Relaxed structures from a DFT study of interstitial Ag at the Cd core of the Frank partial of interstitial type in CdTe (F-43m)

They can include metastable forms and reference structures, such as a clean host or a free molecule. Learned potentials proposed many of the starting structures, and made any amorphous part.

The defect in the dipole's cell (AgCd312Te312, charge +3), relaxed in r2SCAN:
625
Lattice="24.1519 -24.6526 0.0031 23.9229 24.6526 -0.1369 0 0 18.5481" pbc="T T T"
Cd 28.046 -7.107 -0.051
Te 28.132 -4.247 -0.052
Cd 44.399 -1.441 -0.117
Te 22.631 -0.447 -0.055
Cd 25.334 0.476 -0.071
Cd 41.746 2.264 -0.054
Te 25.305 3.324 -0.078
Te 41.398 5.05 -0.107
Te 19.876 7.13 -0.066
Cd 22.593 8.012 -0.081
Te 35.966 8.002 -0.116
Cd 38.524 9.334 -0.126
Te 22.691 10.862 -0.087
Te 14.654 11.61 -0.061
Cd 25.379 11.803 -0.101
Cd 17.43 12.157 -0.071
Cd 33.278 12.409 -0.123
Te 25.436 14.643 -0.105
Te 17.411 14.995 -0.079
Cd 20.159 15.697 -0.093
Cd 28.092 15.652 -0.114
Te 20.163 18.522 -0.099
Te 28.091 18.486 -0.12
Cd 25.463 -22.221 0.006
Te 25.284 -19.402 -0.01
Cd 20.092 -18.508 0.008
Cd 27.925 -18.435 -0.017
Te 20.006 -15.705 -0.006
Te 27.923 -15.616 -0.02
Cd 30.616 -14.782 -0.021
Cd 22.645 -14.653 -0.017
Te 14.701 -12.496 0.023
Te 30.627 -11.96 -0.032
Te 22.642 -11.823 -0.021
Cd 33.397 -11.403 -0.033
Cd 17.276 -11.234 0.001
Cd 25.309 -10.847 -0.031
Te 9.506 -9.421 0.011
Te 33.365 -8.533 -0.041
Te 17.376 -8.394 -0.002
Cd 12.063 -8.123 0.031
Te 25.351 -8.004 -0.038
Cd 19.954 -7.156 -0.021
Cd 6.782 -5.091 0.028
Te 19.986 -4.298 -0.025
Cd 22.655 -3.303 -0.04
Te 6.721 -2.273 0.014
Cd 4.064 -1.384 0.01
Cd 17.064 0.312 -0.034
Cd 33.464 0.631 -0.044
Te 17.024 3.319 0.015
Cd 19.746 4.248 -0.046
Te 11.864 8.543 0.022
Cd 14.704 8.737 -0.038
Te 12.233 -5.303 0.058
Cd 11.825 5.784 0.298
Cd 37.874 2.015 0.56
Te 8.072 1.566 2.02
Cd 40.402 -1.332 2.125
Cd 13.674 -1.013 2.097
Te 35.137 -0.328 2.094
Te 40.254 -5.831 2.223
Cd 43.012 -5.151 2.207
Te 16.021 -4.663 2.24
Te 32.166 -4.49 2.239
Te 43.012 -2.331 2.172
Cd 8.059 -1.229 2.244
Te 26.754 -0.453 2.245
Cd 29.444 0.463 2.227
Te 40.212 1.44 2.158
Cd 5.371 2.398 2.201
Cd 45.534 2.405 2.194
Te 29.433 3.329 2.216
Te 12.865 4.098 2.237
Cd 23.895 4.236 2.249
Te 37.312 4.373 2.173
Cd 32.051 4.472 2.158
Cd 39.931 5.715 2.191
Te 23.967 7.084 2.239
Te 32.066 7.323 2.19
Cd 26.659 8.042 2.226
Cd 34.524 8.801 2.17
Te 26.738 10.886 2.22
Te 18.66 11.062 2.247
Te 34.68 11.619 2.195
Cd 21.387 11.854 2.233
Cd 29.391 11.938 2.216
Te 21.432 14.693 2.224
Te 29.466 14.783 2.207
Cd 24.121 15.603 2.212
Cd 16.105 15.985 2.233
Cd 32.054 15.99 2.216
Te 24.123 18.436 2.203
Cd 26.775 19.428 2.197
Cd 24.13 23.228 2.183
Te 24.222 -23.256 2.309
Te 21.392 -19.443 2.325
Te 29.196 -19.444 2.288
Cd 24.024 -18.415 2.314
Te 15.996 -16.118 2.32
Te 31.924 -15.758 2.286
Te 23.962 -15.593 2.305
Cd 18.598 -14.916 2.314
Cd 26.621 -14.632 2.292
Te 34.698 -12.379 2.306
Te 18.66 -12.083 2.313
Te 26.634 -11.801 2.29
Cd 13.301 -11.702 2.337
Cd 29.335 -10.95 2.284
Cd 21.272 -10.929 2.298
Te 37.451 -9.108 2.262
Te 21.326 -8.082 2.293
Te 29.357 -8.102 2.274
Cd 15.961 -7.514 2.283
Cd 32.092 -7.411 2.26
Cd 23.99 -7.081 2.285
Te 8.234 -5.836 2.327
Cd 34.952 -4.571 2.273
Te 24.052 -4.229 2.272
Cd 18.578 -3.39 2.294
Cd 26.745 -3.31 2.266
Te 2.839 -2.391 2.338
Te 18.521 -0.508 2.289
Cd 21.217 0.474 2.264
Te 21.171 3.334 2.27
Cd 15.651 4.572 2.259
Cd 7.695 6.084 2.283
Te 15.849 7.49 2.27
Cd 18.599 8.201 2.253
Cd 13.357 12.67 2.259
Te 13.438 -8.874 2.367
Cd 10.81 -4.578 2.375
Cd 10.54 9.443 2.374
Te 10.876 -1.741 2.458
Ag 36.574 1.82 3.297
Cd 33.328 0.81 3.961
Te 38.968 -2.105 4.46
Cd 44.368 -1.427 4.473
Te 30.913 -0.507 4.535
Te 44.222 1.382 4.468
Te 3.996 1.452 4.505
Cd 41.589 2.293 4.541
Cd 8.975 2.366 4.546
Te 33.475 3.586 4.518
Cd 28.016 4.27 4.535
Te 41.368 5.078 4.516
Cd 11.787 5.454 4.451
Te 28.05 7.116 4.543
Te 35.964 8.023 4.469
Cd 30.699 8.181 4.549
Cd 38.527 9.337 4.491
Te 22.693 10.865 4.55
Te 30.768 11.036 4.535
Cd 25.379 11.813 4.537
Cd 33.31 12.358 4.55
Te 25.44 14.654 4.531
Te 17.393 14.976 4.549
Cd 20.139 15.69 4.535
Cd 28.096 15.669 4.523
Te 20.142 18.517 4.516
Te 28.114 18.505 4.51
Cd 22.829 19.416 4.515
Te 22.835 22.248 4.489
Cd 25.503 -22.237 4.593
Te 25.295 -19.414 4.626
Cd 20.081 -18.513 4.637
Cd 27.935 -18.442 4.607
Te 20.001 -15.709 4.634
Te 27.917 -15.622 4.604
Cd 30.606 -14.783 4.584
Cd 22.638 -14.647 4.621
Te 14.71 -12.495 4.639
Te 30.625 -11.958 4.599
Te 22.642 -11.816 4.62
Cd 33.386 -11.361 4.615
Cd 17.273 -11.208 4.615
Cd 25.311 -10.842 4.611
Te 33.363 -8.503 4.579
Te 17.358 -8.368 4.599
Cd 36.163 -8.114 4.613
Te 25.361 -7.998 4.603
Cd 19.951 -7.167 4.609
Cd 28.057 -7.095 4.601
Cd 6.803 -5.049 4.618
Cd 38.97 -4.927 4.566
Te 19.996 -4.308 4.592
Te 28.153 -4.233 4.579
Cd 14.705 -3.915 4.633
Cd 30.892 -3.432 4.583
Cd 22.661 -3.301 4.586
Te 6.825 -2.223 4.586
Cd 4.141 -1.364 4.632
Te 22.649 -0.446 4.573
Cd 17.11 0.404 4.614
Cd 25.353 0.475 4.573
Te 25.319 3.323 4.564
Te 16.978 3.358 4.576
Cd 19.727 4.249 4.581
Te 8.977 5.171 4.607
Cd 35.857 5.224 4.554
Te 19.874 7.131 4.573
Cd 22.592 8.014 4.558
Te 11.849 8.304 4.627
Cd 14.656 8.709 4.573
Te 14.617 11.579 4.586
Cd 17.396 12.135 4.56
Te 9.52 -9.46 4.673
Cd 12.044 -8.09 4.692
Te 36.148 -5.215 4.696
Te 14.589 -1.061 4.685
Te 12.151 -5.259 4.761
Te 11.718 1.769 4.946
Cd 36.879 -0.312 5.01
Cd 11.544 -1.088 5.086
Cd 37.839 2.185 5.72
Cd 40.52 -1.393 6.677
Cd 43.028 -5.177 6.847
Te 43.112 -2.359 6.818
Te 7.678 1.407 6.81
Cd 45.485 2.368 6.797
Te 37.406 4.669 6.848
Cd 39.998 5.877 6.834
Cd 29.386 11.934 6.849
Te 29.457 14.778 6.842
Cd 24.115 15.614 6.843
Cd 32.034 16.006 6.837
Te 24.122 18.449 6.833
Cd 26.779 19.441 6.82
Cd 24.117 23.252 6.799
Te 24.215 -23.23 6.912
Te 29.208 -19.389 6.935
Cd 24 -18.43 6.934
Te 31.911 -15.707 6.917
Te 23.958 -15.605 6.936
Cd 26.623 -14.652 6.928
Te 34.702 -12.407 6.915
Te 18.659 -12.025 6.944
Te 26.631 -11.818 6.926
Cd 29.329 -10.967 6.921
Cd 21.281 -10.906 6.939
Te 37.462 -9.108 6.936
Te 21.326 -8.062 6.931
Te 29.363 -8.121 6.913
Cd 15.991 -7.588 6.949
Cd 32.108 -7.432 6.905
Cd 23.993 -7.068 6.919
Te 40.276 -5.854 6.879
Te 16.106 -4.741 6.931
Te 32.123 -4.543 6.905
Te 24.05 -4.217 6.907
Cd 18.621 -3.379 6.911
Cd 26.747 -3.305 6.895
Te 2.834 -2.373 6.926
Te 18.561 -0.504 6.909
Te 26.789 -0.448 6.883
Cd 21.242 0.478 6.889
Cd 29.493 0.484 6.878
Te 40.29 1.38 6.861
Cd 5.08 2.456 6.892
Te 21.165 3.338 6.896
Te 29.419 3.332 6.87
Cd 23.89 4.239 6.879
Cd 32.054 4.39 6.913
Cd 7.72 6.152 6.915
Te 23.97 7.086 6.874
Te 32.11 7.254 6.86
Te 15.827 7.478 6.904
Cd 26.661 8.04 6.861
Cd 18.594 8.203 6.889
Cd 34.613 8.68 6.875
Cd 10.545 9.392 6.915
Te 26.735 10.883 6.854
Te 18.652 11.062 6.879
Te 34.715 11.52 6.851
Cd 21.381 11.859 6.863
Cd 13.353 12.67 6.914
Te 21.425 14.701 6.854
Cd 16.119 15.968 6.876
Te 21.371 -19.466 6.953
Te 16.017 -15.987 6.967
Cd 18.633 -14.846 6.951
Cd 13.313 -11.753 6.971
Te 13.457 -8.923 6.981
Te 8.174 -5.824 6.964
Cd 34.882 -3.977 6.975
Cd 8.081 -1.403 6.969
Cd 15.91 4.526 6.965
Cd 10.707 -4.503 7.094
Te 34.971 -1.037 7.077
Te 12.985 4.718 7.106
Te 10.757 -1.734 7.609
Te 12.018 2.137 7.656
Te 14.544 -0.903 8.819
Cd 9.223 2.527 8.814
Te 44.199 1.404 9.127
Cd 33.3 12.369 9.143
Te 28.082 18.492 9.145
Cd 22.836 19.435 9.15
Te 22.844 22.267 9.126
Cd 25.453 -22.219 9.241
Te 27.932 -15.605 9.25
Te 30.647 -11.937 9.241
Cd 33.418 -11.362 9.236
Cd 25.311 -10.85 9.245
Te 33.396 -8.49 9.224
Te 25.351 -8.008 9.237
Cd 36.175 -8.003 9.244
Cd 28.048 -7.12 9.231
Cd 39.009 -4.879 9.208
Te 19.985 -4.298 9.246
Te 28.109 -4.262 9.219
Cd 14.681 -3.743 9.16
Cd 30.831 -3.45 9.217
Cd 22.654 -3.302 9.228
Te 39.328 -2.075 9.197
Cd 44.369 -1.401 9.157
Te 30.868 -0.551 9.201
Te 22.639 -0.446 9.215
Cd 17.064 0.308 9.237
Cd 25.347 0.47 9.197
Te 3.925 1.438 9.232
Cd 41.568 2.371 9.175
Te 25.307 3.32 9.199
Te 33.52 3.343 9.181
Cd 19.744 4.248 9.225
Cd 28.002 4.269 9.194
Cd 35.875 4.967 9.222
Te 41.362 5.138 9.174
Te 9.056 5.267 9.225
Te 19.874 7.13 9.205
Te 28.047 7.115 9.178
Te 36.005 7.838 9.187
Cd 22.589 8.015 9.189
Cd 30.701 8.172 9.173
Cd 14.706 8.737 9.237
Cd 38.499 9.303 9.169
Te 22.686 10.865 9.181
Te 30.767 11.029 9.163
Te 14.66 11.61 9.221
Cd 25.372 11.808 9.169
Cd 17.436 12.161 9.205
Te 25.428 14.649 9.161
Te 17.414 14.997 9.201
Cd 20.16 15.702 9.178
Cd 28.082 15.66 9.155
Te 20.152 18.527 9.171
Te 25.287 -19.398 9.251
Cd 20.089 -18.504 9.272
Cd 27.928 -18.424 9.251
Te 20.007 -15.699 9.267
Cd 30.624 -14.761 9.252
Cd 22.645 -14.65 9.256
Te 14.695 -12.516 9.303
Te 22.643 -11.82 9.254
Cd 17.264 -11.241 9.277
Te 9.518 -9.456 9.28
Te 17.372 -8.399 9.272
Cd 12.069 -8.141 9.302
Cd 19.949 -7.156 9.251
Te 12.238 -5.319 9.329
Cd 6.772 -5.084 9.296
Te 36.163 -5.071 9.281
Te 6.704 -2.268 9.281
Cd 4.045 -1.38 9.27
Cd 36.712 -1.367 9.257
Cd 33.517 0.437 9.299
Te 17.024 3.316 9.286
Te 11.865 8.552 9.296
Cd 11.826 5.793 9.574
Te 8.066 1.567 11.285
Cd 13.672 -1.016 11.366
Cd 45.534 2.401 11.401
Cd 34.558 8.738 11.437
Te 24.222 -23.256 11.546
Te 37.466 -9.096 11.538
Te 29.385 -8.093 11.548
Cd 32.133 -7.39 11.538
Te 40.272 -5.84 11.541
Cd 43.026 -5.178 11.505
Te 16.021 -4.666 11.515
Te 32.166 -4.496 11.523
Te 24.039 -4.23 11.545
Cd 26.73 -3.315 11.535
Te 43.125 -2.36 11.501
Cd 8.055 -1.228 11.508
Te 26.752 -0.458 11.521
Cd 21.216 0.472 11.531
Cd 29.442 0.471 11.493
Te 40.255 1.4 11.499
Cd 5.365 2.4 11.458
Te 21.166 3.331 11.542
Te 29.434 3.324 11.503
Te 12.862 4.099 11.508
Cd 23.888 4.236 11.519
Cd 32.095 4.355 11.491
Cd 15.65 4.566 11.531
Cd 39.941 5.802 11.52
Te 23.963 7.085 11.508
Te 32.103 7.233 11.48
Te 15.85 7.484 11.542
Cd 26.653 8.045 11.492
Cd 18.599 8.198 11.526
Te 26.734 10.888 11.486
Te 18.662 11.058 11.521
Te 34.696 11.567 11.459
Cd 21.388 11.854 11.504
Cd 29.386 11.942 11.473
Cd 13.356 12.678 11.531
Te 21.433 14.693 11.494
Te 29.462 14.786 11.469
Cd 24.119 15.608 11.481
Cd 16.123 15.984 11.525
Cd 32.052 15.99 11.466
Te 24.12 18.441 11.464
Cd 26.771 19.433 11.465
Cd 24.122 23.228 11.453
Te 21.398 -19.443 11.582
Te 29.194 -19.441 11.555
Cd 24.028 -18.414 11.577
Te 16.009 -16.049 11.623
Te 31.925 -15.752 11.557
Te 23.97 -15.591 11.574
Cd 18.621 -14.888 11.593
Cd 26.629 -14.629 11.564
Te 34.699 -12.368 11.578
Te 18.663 -12.061 11.59
Te 26.646 -11.798 11.563
Cd 13.302 -11.718 11.618
Cd 21.276 -10.92 11.571
Cd 29.346 -10.938 11.557
Te 13.44 -8.887 11.642
Te 21.323 -8.075 11.566
Cd 15.959 -7.519 11.558
Cd 23.988 -7.081 11.556
Te 8.233 -5.837 11.587
Cd 10.81 -4.58 11.64
Cd 34.917 -3.829 11.583
Cd 18.578 -3.393 11.566
Te 2.834 -2.387 11.604
Te 35.066 -0.824 11.566
Te 18.52 -0.511 11.56
Te 37.409 4.452 11.558
Cd 7.692 6.091 11.556
Cd 10.541 9.453 11.647
Te 10.872 -1.744 11.72
Cd 40.552 -1.352 11.685
Cd 37.865 2.042 12.925
Cd 41.763 2.287 13.691
Cd 11.781 5.45 13.723
Cd 25.508 -22.237 13.833
Cd 36.144 -8.054 13.842
Te 36.106 -5.151 13.824
Cd 38.931 -4.901 13.848
Cd 30.84 -3.465 13.832
Cd 44.434 -1.428 13.814
Te 30.848 -0.549 13.813
Te 22.636 -0.449 13.845
Cd 25.338 0.473 13.837
Te 44.377 1.378 13.752
Te 4.001 1.45 13.765
Cd 8.959 2.363 13.817
Te 25.306 3.321 13.834
Te 16.975 3.354 13.849
Te 33.567 3.457 13.816
Cd 28 4.271 13.811
Te 41.422 5.068 13.788
Cd 35.907 5.25 13.794
Te 19.872 7.127 13.846
Te 28.041 7.117 13.806
Cd 22.589 8.013 13.829
Te 35.942 8.054 13.802
Cd 30.69 8.186 13.776
Cd 14.654 8.698 13.844
Cd 38.511 9.341 13.801
Te 22.692 10.864 13.822
Te 30.763 11.039 13.788
Te 14.621 11.567 13.847
Cd 25.377 11.813 13.806
Cd 17.399 12.124 13.837
Cd 33.302 12.368 13.78
Te 25.44 14.654 13.798
Te 17.405 14.964 13.835
Cd 20.151 15.672 13.817
Cd 28.095 15.672 13.787
Te 20.168 18.497 13.805
Te 28.115 18.507 13.774
Cd 22.852 19.403 13.796
Te 22.89 22.232 13.787
Te 25.292 -19.414 13.892
Cd 20.113 -18.504 13.907
Cd 27.933 -18.445 13.878
Te 20.021 -15.701 13.907
Te 27.919 -15.624 13.878
Cd 30.607 -14.782 13.859
Cd 22.655 -14.643 13.894
Te 14.707 -12.49 13.931
Te 30.629 -11.958 13.874
Te 22.644 -11.815 13.891
Cd 33.391 -11.361 13.895
Cd 17.27 -11.206 13.897
Cd 25.314 -10.847 13.881
Te 9.516 -9.451 13.927
Te 33.361 -8.505 13.864
Te 17.355 -8.367 13.878
Te 25.354 -8.004 13.875
Cd 19.947 -7.167 13.885
Cd 28.051 -7.113 13.864
Cd 6.805 -5.05 13.882
Te 19.991 -4.31 13.869
Te 28.11 -4.253 13.856
Cd 14.703 -3.912 13.905
Cd 22.656 -3.304 13.863
Te 6.829 -2.224 13.853
Te 38.95 -2.079 13.86
Cd 4.144 -1.366 13.897
Cd 17.108 0.401 13.886
Cd 33.408 0.607 13.934
Cd 19.723 4.246 13.853
Te 8.971 5.169 13.879
Te 11.845 8.301 13.898
Cd 12.042 -8.085 13.959
Te 12.148 -5.255 14.03
Te 14.584 -1.058 13.955
Cd 36.801 -0.218 14.114
Te 11.704 1.769 14.211
Cd 11.536 -1.089 14.348
Cd 37.812 1.909 15.982
Te 37.462 -9.125 16.142
Te 40.282 -5.848 16.136
Cd 34.864 -4.037 16.113
Te 43.105 -2.373 16.109
Cd 40.497 -1.413 16.131
Te 34.751 -1.021 16.076
Cd 29.446 0.475 16.135
Te 7.666 1.405 16.084
Te 40.571 1.384 16.082
Cd 45.593 2.4 16.076
Te 29.418 3.331 16.125
Cd 32.048 4.425 16.081
Te 37.414 4.659 16.123
Cd 40.04 5.818 16.11
Te 23.965 7.085 16.145
Te 32.073 7.288 16.107
Cd 26.654 8.042 16.124
Cd 34.529 8.776 16.13
Te 26.733 10.886 16.123
Te 34.682 11.599 16.118
Cd 21.384 11.849 16.142
Cd 29.382 11.943 16.103
Te 21.434 14.689 16.138
Te 29.456 14.786 16.107
Cd 24.126 15.599 16.122
Cd 16.115 15.974 16.148
Cd 32.034 16.01 16.097
Te 24.143 18.432 16.112
Cd 26.797 19.433 16.098
Cd 18.893 19.467 16.119
Cd 24.16 23.248 16.094
Te 24.3 -23.235 16.19
Te 21.389 -19.451 16.235
Te 29.199 -19.396 16.209
Cd 24.018 -18.425 16.212
Te 16.033 -16.036 16.243
Te 31.907 -15.715 16.191
Te 23.966 -15.602 16.212
Cd 18.633 -14.86 16.22
Cd 26.629 -14.652 16.203
Te 34.7 -12.419 16.192
Te 18.66 -12.036 16.217
Te 26.628 -11.82 16.2
Cd 13.304 -11.727 16.249
Cd 29.326 -10.974 16.193
Cd 21.28 -10.912 16.211
Te 21.323 -8.067 16.205
Te 29.351 -8.128 16.185
Cd 15.989 -7.58 16.226
Cd 32.096 -7.454 16.191
Cd 23.989 -7.073 16.191
Te 8.173 -5.819 16.233
Te 16.102 -4.734 16.206
Te 32.1 -4.561 16.159
Te 24.041 -4.222 16.186
Cd 18.62 -3.378 16.188
Cd 26.737 -3.309 16.18
Te 2.872 -2.383 16.207
Cd 8.079 -1.403 16.241
Te 18.556 -0.504 16.184
Te 26.752 -0.452 16.159
Cd 21.237 0.478 16.165
Cd 5.062 2.448 16.166
Te 21.16 3.337 16.171
Cd 23.883 4.239 16.152
Cd 15.907 4.522 16.24
Cd 7.711 6.143 16.188
Te 15.825 7.474 16.178
Cd 18.594 8.195 16.165
Cd 10.542 9.381 16.189
Te 18.654 11.054 16.157
Cd 13.352 12.657 16.166
Te 13.45 -8.902 16.257
Cd 10.705 -4.497 16.364
Te 12.981 4.71 16.377
Te 10.758 -1.727 16.876
Te 12.008 2.128 16.921
Cd 36.872 -0.196 17.828
Te 14.543 -0.896 18.097
Cd 9.214 2.521 18.087
Te 36.146 -5.221 18.395
Cd 38.97 -4.901 18.44
Cd 14.679 -3.735 18.436
Te 38.927 -2.076 18.384
Te 30.871 -0.513 18.45
Te 44.367 1.371 18.401
Te 33.49 3.508 18.391
Cd 35.829 5.19 18.423
Te 28.03 7.115 18.447
Cd 30.663 8.208 18.416
Te 30.752 11.059 18.429
Cd 22.853 19.414 18.425
Te 22.875 22.244 18.404
Cd 36.16 -8.121 18.46
Cd 30.855 -3.413 18.453
Te 3.936 1.433 18.524
Cd 28.004 4.266 18.451
Te 9.054 5.261 18.498
